Simulation summary

Task: estimate the HSE06 hybrid DFT result for the (100) face of Ta5Au (Cmmm) (5.1-Å-thick slab).
Answer: work function φ 3.9 eV

Measurements on undoped Cu2CdGeS4 (wurtz-stannite, Pmn21) find a band gap of 2.0 eV (300 K, average or recommended value).
Task: estimate the mBJ result for Ga replacing Cd in wurtzstannite Cu2CdGeS4 (1 of 4 replaced).
Answer: calculated width of the largest electronic gap close to EF 0.674 eV and calculated highest occupied to lowest unoccupied eigenvalue gap 0.000 eV